Hf3Cd on amorphous Al2O3 was studied in r2SCAN with HSE06 band edges (remark: a learned potential made the glass; doubtful), where its barrier height Φ<sub>Bp</sub> equals 4.63 eV.
Within r2SCAN+rVV10 with HSE06 band edges, F-43m CdSe(110) on F-43m CuCl(110) is found to have a VBO (CdSe relative to CuCl) of -0.750 eV and a CBO (CdSe relative to CuCl) of -1.72 eV.
Sc2FeSi2 (space group C2/m) (partner: Mg(0001), face: (0 1 0)) was studied in DFT-r2SCAN, where its r2SCAN work of adhesion to Mg(0001) equals 1.70 J m-2, its adhesion-to-cohesion ratio for contact with magnesium (0001) at the r²SCAN level equals 1.391 and its r2SCAN interface energy with Mg(0001) equals 0.87 J m-2.
Within r2SCAN+rVV10, Pbam Bi2Al4O9(100) on Fm-3m GeTe(110) is found to have a work per unit area to separate the interface into two free surfaces of 0.741 J m-2, a minimum interfacial distance of 1.84 Å and an interface dipole barrier of -1.37 eV.
KF(100) (Fm-3m)/BN(110) (F-43m) was studied in r2SCAN+rVV10 with HSE06 band edges, where its VBO (KF relative to BN) equals -3.93 eV and its CBO (KF relative to BN) equals -1.32 eV.
SiB<sub>3</sub>(110) (Imma)/CuGaS<sub>2</sub>(101) (I-42d) was studied in r2SCAN+rVV10 with HSE06 band edges, where its VBO (SiB<sub>3</sub> relative to CuGaS<sub>2</sub>) equals -0.342 eV and its CBO (SiB<sub>3</sub> relative to CuGaS<sub>2</sub>) equals -0.336 eV.
Within r2SCAN+rVV10 with HSE06 band edges, a Pt(111) (Fm-3m)/SrZn<sub>2</sub>P<sub>2</sub>(0001) (P-3m1) Schottky contact (remark: this method failed a lab check: a barrier's change between two metals on one substrate) is found to have a barrier height Φ<sub>Bn</sub> of 0.687 eV and a barrier height Φ<sub>Bp</sub> of 0.758 eV.
Within r2SCAN+rVV10 with HSE06 band edges, the Al(111)/YF<sub>3</sub>(001) interface is found to have a barrier height Φ<sub>Bn</sub> of 3.35 eV.
an Au(110) (Fm-3m)/NaHoS<sub>2</sub>(10-14) (R-3m) Schottky contact, lattice match 3 was studied in r2SCAN+rVV10 with HSE06 band edges (remark: this method failed a lab check: a barrier's change between two metals on one substrate; 4f levels left out), where its barrier height Φ<sub>Bn</sub> equals 0.918 eV and its barrier height Φ<sub>Bp</sub> equals 2.19 eV.
Within HSE06 with spin-orbit coupling where it matters, over all directions, Sn<sub>2</sub>HgMgP<sub>4</sub> (space group I-4) is found to have an electron band mass of 0.11 m₀.
the junction between PbTiO<sub>3</sub> and Ba<sub>x</sub>Sr<sub>1−x</sub>TiO<sub>3</sub> (x = 0.5) on a (001) KTaO<sub>3</sub> substrate was studied in a dielectric-dependent hybrid with spin–orbit coupling, where its VBO (PbTiO<sub>3</sub> relative to Ba<sub>0.5</sub>Sr<sub>0.5</sub>TiO<sub>3</sub>) equals 0.834 eV, its calculated band gap E<sub>g</sub> of PbTiO<sub>3</sub> equals 2.37 eV and its calculated band gap E<sub>g</sub> of Ba<sub>0.5</sub>Sr<sub>0.5</sub>TiO<sub>3</sub> equals 3.22 eV.
Ga<sub>2</sub>PbO<sub>4</sub> (space group Ama2) was studied in DFT-HSE06, where its minimum vertical separation between the two lowest conduction bands near the CBM (HSE06, up to 5 eV) equals 0.57 eV.
CsPbF<sub>3</sub>(100) (Pm-3m) covered by ZrN(100) (Fm-3m) was studied in r2SCAN+rVV10, where its minimum interfacial distance equals 2.25 Å and its interface dipole barrier equals 0.548 eV.
Within r2SCAN+rVV10, Cr<sub>3</sub>Si(100) (Pm-3n) covered by Li(100) (Im-3m) is found to have a work per unit area to separate the interface into two free surfaces of 2.17 J m-2, a minimum interfacial distance of 2.44 Å and a V<sub>CPD</sub> of -1.80 eV.
Within r2SCAN with HSE06 band edges, a film of Tl on InP(001) (remark: this method failed a lab check: a barrier's change between two contacts on one III–V crystal; this method failed a lab check: a barrier's change between two nitrides or other such compounds on Si or Ge) is found to have a barrier height Φ<sub>Bn</sub> of 0.637 eV and a barrier height Φ<sub>Bp</sub> of 0.699 eV.
MoP<sub>2</sub>(111) (Cmc2<sub>1</sub>) covered by TaN(10-11) (P-6m2) was studied in r2SCAN+rVV10, where its work per unit area to separate the interface into two free surfaces equals 4.07 J m-2, its minimum interfacial distance equals 2.49 Å and its V<sub>CPD</sub> equals -0.653 eV.
the CdI<sub>2</sub>/HfSe<sub>2</sub> vdW heterojunction was studied in HSE06 with r2SCAN's spin-orbit shift, where its calculated band gap E<sub>g</sub> of HfSe<sub>2</sub> equals 1.13 eV and its calculated band gap E<sub>g</sub> of CdI<sub>2</sub> equals 3.12 eV.
Fm-3m Pt(100) on Fm-3m CaS(100) was studied in r2SCAN+rVV10 (remark: this method failed a lab check: work of separation), where its work per unit area to separate the interface into two free surfaces equals 1.76 J m-2.
Within DFT-r2SCAN, Zn<sub>3</sub>Au<sub>2</sub>Sr (space group P6/mmm) is found to have an average volume per atom of 19.4 Å³ per atom.
Fm-3m NbC(100) on P4/mmm FePd(001) was studied in r2SCAN+rVV10, where its work per unit area to separate the interface into two free surfaces equals 3.47 J m-2, its minimum interfacial distance equals 2.05 Å and its V<sub>CPD</sub> equals -0.668 eV.
Within r2SCAN+rVV10 with HSE06 band edges, La<sub>2</sub>Pd<sub>2</sub>O<sub>5</sub>(110) (P4<sub>2</sub>/m)/MoS<sub>2</sub>(0001) (P6<sub>3</sub>/mmc), lattice match 2 is found to have a VBO (La<sub>2</sub>Pd<sub>2</sub>O<sub>5</sub> relative to MoS<sub>2</sub>) of -0.237 eV and a CBO (La<sub>2</sub>Pd<sub>2</sub>O<sub>5</sub> relative to MoS<sub>2</sub>) of 1.18 eV.
Fm-3m K2PtCl6(100) on Fm-3m RbBr(100) was studied in r2SCAN+rVV10, where its work per unit area to separate the interface into two free surfaces equals 0.174 J m-2, its minimum interfacial distance equals 3.41 Å and its interface dipole barrier equals 0.0878 eV.
Within r2SCAN+rVV10, Te<sub>2</sub>O<sub>5</sub>(100) (P2<sub>1</sub>) covered by CdTe(111)B (F-43m) is found to have a work per unit area to separate the interface into two free surfaces of 1.19 J m-2, a minimum interfacial distance of 1.87 Å and an interface dipole barrier of -2.43 eV.
Within r2SCAN+rVV10, CdCl<sub>2</sub>(0001) (R-3m) covered by InSe(0001) (P-6m2), lattice match 2 is found to have a work per unit area to separate the interface into two free surfaces of 0.186 J m-2, a minimum interfacial distance of 3.51 Å and an interface dipole barrier of 0.0647 eV.